Computed values

Task: estimate the r2SCAN result for S substituting for O (site 4 of 10) in BaTa6O16 (space group Amm2) (1 in 32).
Answer: calculated maximum gap around the Fermi energy 2.209 eV and calculated energy separation between the highest filled and lowest empty states 2.209 eV

Q: What does r2SCAN give for the (001) surface of Rb (space group I4/mmm) (5.3 Å film)?
A: The mean NN distance is 5.008 Å, the film thickness t from the outermost nuclear positions is 2.825 Å and the shortest interatomic contact is 5.008 Å.

Q: What does HSE12 give for Ru4NiAl5 (space group C2/m)?
A: The DOS near E<sub>F</sub> (about ±0.4 eV) is 0.239 states/eV per atom.

Q: What does HSE06 give for Ag<sub>Zn</sub> (site 3 of 3) in orthorhombic Ti<sub>2</sub>Zn<sub>5</sub>Sn (space group Pbam, No. 55) (substitution level 1/20)?
A: The DOS near E<sub>F</sub> (about ±0.4 eV) is 0.363 states/eV per atom.

Q: What does PBEsol give for the (11-20) surface plane of trigonal HgZn<sub>2</sub>S<sub>3</sub> (space group P3m1, No. 156) (thickness t = 7.8 Å)?
A: The CBM depth below vacuum is 4.3 eV.

Q: What does PBEsol give for orthorhombic ordered W<sub>0.75</sub>Mo<sub>0.25</sub>Ge<sub>0.25</sub>Si<sub>1.75</sub> (space group Imm2, No. 44)?
A: The DOS near E<sub>F</sub> (about ±0.4 eV) is 0.142 states/eV per atom.

Q: What does PBEsol give for neutral Y<sub>Pd</sub> (4-fold site) in hexagonal YPd<sub>6</sub>Ga<sub>4</sub> (space group P-6m2, No. 187) (33-atom simulation cell, with respect to the elemental phases)?
A: The ΔE<sub>f</sub> is 1.5 eV.

Q: What does HSEsol give for the (110) surface plane of MgSnBi2 (space group I-42d, No. 122) (t_film = 14.2 Å)?
A: The CBM depth below vacuum is 4.2 eV.

Task: estimate the LDA result for the (010) surface plane of monoclinic ordered Ge<sub>0.75</sub>Si<sub>0.25</sub> (space group P2<sub>1</sub>/m, No. 11) (slab thickness 11.8 Å, H-passivated).
Answer: calculated electronic band gap 0.8 eV

Q: What does HSE06 give for the (110) surface plane of tetragonal MgSc<sub>2</sub>Hf (space group P4/mmm, No. 123) (thickness t = 11.3 Å)?
A: The vacuum work function is 3.3 eV.

Q: What does TASK give for the (11-20) surface of CsRbHCl (space group R3m) (9.1 Å film)?
A: The IP is 3.6 eV.

Q: What does PBEsol give for neutral Xe<sub>i</sub> in trigonal CaInVF<sub>6</sub> (space group P312, No. 149) (supercell size: 27 atoms)?
A: The displacement d<sub>max</sub> of the most displaced host atom is 1.210 Å.

Task: estimate the HSE06 result for the (11-20) surface of Sn2Ge3SeTe4 (space group R3m) (6.5 Å film) (remark: doubtful: the cell's symmetry or starting geometry may have kept it from a lower structure).
Answer: γ<sub>surf</sub> 0.3 J/m²

Q: What does r2SCAN give for Ba substituting for Sr (9-fold site) in Sr5Ag2In (space group Fmmm) (1 in 20)?
A: The lattice parameter along the a axis is 12.16 Å, the lattice parameter b is 12.21 Å, the unit-cell parameter c is 15.97 Å, the average distance from the impurity site to the 9 nearest atoms is 3.760 Å and the relative change in volume per atom is 0.818 %.

Task: estimate the HSEsol result for Ga<sub>Si</sub> (9-fold site) in orthorhombic Zr<sub>5</sub>Si<sub>3</sub> (space group Fmmm, No. 69) (substitution level 1/12).
Answer: DOS near E<sub>F</sub> (about ±0.4 eV) 0.688 states/eV per atom

Q: What does LDA give for neutral vanadium on the Ni site (site 3 of 3) in orthorhombic V<sub>3</sub>Ni<sub>5</sub> (space group Pbam, No. 55) (supercell size: 32 atoms)?
A: The DOS near E<sub>F</sub> (about ±0.4 eV) is 1.115 states/eV per atom.

Task: estimate the PBEsol result for a neutral P vacancy in LiMnPO4 (space group Cmcm) (28-atom cell, from the pure elements) (remark: not the ground state).
Answer: ΔE<sub>f</sub> 6.2 eV

Task: estimate the PBEsol result for monoclinic CaPbAg<sub>2</sub>Bi<sub>2</sub> (space group Cm, No. 8).
Answer: mean atomic volume 26 Å3/atom

Task: estimate the r2SCAN+D3(BJ) result for a two-dimensional (2D) nanosheet of monoclinic ZrSnTe<sub>4</sub> (space group P2/m, No. 10) (2 ML).
Answer: mean NN distance 2.909 Å, vertical distance between the top and bottom atoms 10.35 Å and avg. interlayer spacing 6.823 Å

Task: estimate the PBEsol result for the (110) surface plane of tetragonal RhCoNiAl<sub>3</sub> (space group P4mm, No. 99) (thickness t = 6.2 Å).
Answer: magnetization M 0.0 μB per atom

Task: estimate the HLE17 result for the (11-20) surface of Hf3ZrC2N2 (space group R3m) (8.1 Å film).
Answer: vacuum work function 3.6 eV

Task: estimate the r2SCAN result for neutral Pd<sub>Ir</sub> in orthorhombic Y<sub>3</sub>Ir<sub>2</sub>Pd (space group Cmmm, No. 65) (supercell size: 24 atoms).
Answer: DOS near E<sub>F</sub> (about ±0.4 eV) 0.444 states/eV per atom

Q: What does r2SCAN give for the (100) surface of Pt2Au3Ag2 (space group C2/m) (9.5 Å film)?
A: The γ<sub>surf</sub> is 1.3 J/m².

Q: What does LDA give for Sb<sub>Sn</sub> in orthorhombic TlSn<sub>2</sub>Br<sub>5</sub> (space group Fmmm, No. 69) (substitution level 1/8) (remark: doubtful: it includes the strain energy of another functional's geometry)?
A: The energy of substitution is 1.9 eV.

Task: estimate the r2SCAN+D3(BJ) result for the (110) surface plane of Rb2NaRuF6 (space group Fm-3m, No. 225) (t_film = 6.0 Å).
Answer: highest spin moment of any atom 0.688 μ_B

Q: What does r2SCAN give for Na<sub>In</sub> in bcc In (substitution level 1/32) (remark: doubtful)?
A: The DOS near E<sub>F</sub> (about ±0.4 eV) is 0.498 states/eV per atom.

Q: What does vdW-DF3-opt1 give for Bi<sub>Sn</sub> in triclinic Y<sub>2</sub>SnTe<sub>4</sub> (space group P-1, No. 2) (substitution level 1/5)?
A: The calculated maximum gap around the Fermi energy is 0.438 eV and the calculated energy separation between the highest filled and lowest empty states is 0.000 eV.

Task: estimate the optPBE-vdW result for Rh<sub>Co</sub> in tetragonal CaCo<sub>2</sub>SiP (space group I4mm, No. 107) (substitution level 1/10) (remark: doubtful: it includes the strain energy of another functional's geometry).
Answer: energy of substitution -0.4 eV

Q: What does PBEsol+DMFT give for rhombohedral InCrO<sub>3</sub> (space group R-3, No. 148)?
A: The largest long-lived d-shell local moment in the paramagnetic state is 2.928 μ_B and the maximum short-time (τ = 0) d-shell moment is 3.062 μ_B.

Task: estimate the r2SCAN result for a neutral Li vacancy in LiPdH (space group P4/mmm) (48-atom cell).
Answer: average outward relaxation of the first-neighbor shell around the defect -0.056 Å and displacement d<sub>max</sub> of the most displaced host atom 0.222 Å

Q: What does HSE06 give for Hf<sub>Y</sub> in orthorhombic CsYZnTe<sub>3</sub> (space group Cmcm, No. 63) (substitution level 1/6)?
A: The calculated maximum gap around the Fermi energy is 1.422 eV, the calculated energy separation between the highest filled and lowest empty states is 0.571 eV, the net magnetic moment of the simulation cell (spin only) is 1 μ_B and the highest spin moment of any atom is 0.630 μ_B.

Task: estimate the PBEsol result for rhombohedral ordered Sr<sub>0.5</sub>Ca<sub>0.5</sub>LaIn<sub>2</sub> (space group R-3m, No. 166).
Answer: DOS near E<sub>F</sub> (about ±0.4 eV) 0.701 states/eV per atom